DFT results

DFT-r2SCAN predicts that a neutral Pt-on-Zn antisite in Pt3Pd3Zn [P63/m] (28-atom cell, from the pure elements) has a formation energy of 1.2 eV.